Calculations on the Σ5 (201) twin boundary in B20 CoSi with r²SCAN (remark: r2SCAN probably overstates its magnetism) yield a largest interstitial site radius, taken to the nearest atomic centre rather than the atom's surface of 1.96 Å.

Calculations on the Σ19 (116)[1-10] STGB in fcc Al with r²SCAN (remark: a lower structure may exist) yield a largest interstitial site radius, taken to the nearest atomic centre rather than the atom's surface of 2.22 Å.

With r²SCAN, we obtain for the 61-degree asymmetric grain boundary joining (2 4 -3) and (-1 -5 3) planes in TiSi2 with the C54 structure (cell setting with a < b < c) a largest-hole radius (distance to nearest atomic nucleus) of 2.18 Å.

With r²SCAN, we obtain for the Σ67 (337)[1-10] symmetric tilt grain boundary in rock-salt TiC a largest interstitial site radius, taken to the nearest atomic centre rather than the atom's surface of 1.98 Å.

With r²SCAN, we obtain for the asymmetric 61.9° grain boundary (1 -5 5)/(-7 -1 1) (Σ17) in fluorite CoSi2 (remark: may depend on the cell's size) a largest-hole radius (distance to nearest atomic nucleus) of 2.30 Å.

Calculations on the Σ19 (32-50) twin boundary in WC-type WC with r²SCAN yield a largest interstitial site radius, taken to the nearest atomic centre rather than the atom's surface of 1.98 Å.

Calculations on the asymmetric 43.2° grain boundary (5 -8 4)/(-10 -2 1) (Σ35) in L12 Al3Li with r²SCAN yield a largest-hole radius (distance to nearest atomic nucleus) of 2.28 Å.

With r²SCAN, we obtain for the 72° (13 -9 -4 1)/(-12 5 7 9) asymmetric GB in hcp Ru a largest-hole radius (distance to nearest atomic nucleus) of 2.14 Å.